Computed values

r2SCAN+D3(BJ) run on ordered Hf₀.₅Zr₀.₂₅Ti₀.₂₅SSe (C2/m) (remark: doubtful: the cell and its end members may not have kept one structure) finished: enthalpy of mixing ΔH_mix from the P2/m end members HfZrS₂Se₂ and HfTiS₂Se₂ = 5.662 meV/atom